DFT results

PET-OMat-S (machine-learned potential) predicts that ZrCr4N5 [I4/mmm] has a formation energy from the elements of -0.66 eV atom⁻¹.

WC gives cubic RuPtMn2 [F-43m] (remark: not the ground state; doubtful: it includes the strain energy of another functional's geometry) a formation energy from the elements of 0.23 eV atom⁻¹.